Simulation summary

MgIr₈ (space group #139), (110) surface, film 11.5 angstroms in thickness
functional: DFT-r2SCAN
density of states within about 0.2 eV of the Fermi energy: 1.057 states/eV per atom

LaScNi2Sn2 (space group P-3m1), (10-10) surface, 11.5 Å film
functional: DFT-r2SCAN
density of states within about 0.2 eV of the Fermi energy: 0.755 states/eV per atom